* H(ads) as an atomic adsorbate on Si-terminated CoSi2(111): rev-vdW-DF2 closest H(ads)–Co(surf) contact 1.61 Å, closest H(ads)–Si(surf) contact 1.73 Å